Computed values

crystal	space group	functional	remark	formation energy [eV/atom]	lab value
Ti7IrSi8	Pm, monoclinic	r²SCAN	doubtful: it includes the strain energy of another functional's geometry	-0.7	-
Ni4Ag3In3	P2/m, monoclinic	MACE-MPA-0 (machine-learned potential)	-	0.0	-
PbGeCSi	R3m, rhombohedral	PBEsol	-	0.3	-
PbGeO2	Cmc2_1, orthorhombic	LDA	doubtful: it includes the strain energy of another functional's geometry	-1.3	-
NbZrTaSe6	P3m1	PBEsol	doubtful: it includes the strain energy of another functional's geometry	-0.7	-
GeBiSbTe4	I-4m2, tetragonal	PBEsol	-	0.0	-
CaHfB4C4	P4/m	MACE-MPA-0 (machine-learned potential)	-	-0.3	-
Heusler MoCo2Ge	-	r²SCAN	doubtful	0.0	-
Sc2AsPO8	I-4m2	SevenNet-0+D3(BJ) (machine-learned potential)	-	-2.7	-
AgGaTe2	R-3m, rhombohedral	revPBE+D3	doubtful: it includes the strain energy of another functional's geometry	-0.2	AgGaTe2 (I-42d): formation enthalpy = -140.2 kJ/mol
SiSn	Cm, monoclinic	PBEsol	-	0.1	-
Hf2N2O	C2/m, monoclinic	PBEsol	-	-2.3	-